DFT results

Q: What does r²SCAN+rVV10 give for Rh3PtTe8 (#12)?
A: The layer strain when freed is -4.5 %, the layer spacing in the crystal is 5.34 Å and the shortest contact between layers is 3.43 Å.

Task: estimate the r²SCAN+rVV10 result for Pd2Te3 (#166).
Answer: layer strain when freed -4.8 %, layer spacing in the crystal 8.36 Å and shortest contact between layers 3.30 Å

Q: What does r²SCAN+rVV10 give for Gd2SiCl2 (#164)?
A: The layer strain when freed is -0.4 %, the layer spacing in the crystal is 9.15 Å and the shortest contact between layers is 3.65 Å.

Task: estimate the r²SCAN+rVV10 result for In3TeBr7 (#8).
Answer: layer strain when freed 0.0 %, layer spacing in the crystal 6.37 Å and shortest contact between layers 3.76 Å